Simulation summary

gas-phase abstraction by NH$_{2}$ from Cu(acetylacetonate)2, giving Cu(CH$_{3}$C(O)CHC(CH$_{2}$)O)(acetylacetonate) + NH$_{3}$, acac: acetylacetonate
functional: ωB97X-D3(BJ)
Hirshfeld charge on the Cu in the first product: 0.65 e
N-H distance (new bond in the second product): 1.01 Å
N-H Mayer bond order (new bond in the second product): 1.00
Hirshfeld charge on the N in the second product: -0.33 e

Cu(Me-amd)(g) + OH(g) → Cu(CH$_{3}$NC(CH$_{3}$)NCH$_{2}$)(g) + H$_{2}$O(g), Me-amd: N,N'-dimethylacetamidinate
functional: ωB97X-D3(BJ)
Hirshfeld charge on the Cu in the first product: 0.34 e
O-H distance (new bond in the second product): 0.96 Å
O-H Mayer bond order (new bond in the second product): 1.00
Hirshfeld charge on the O in the second product: -0.33 e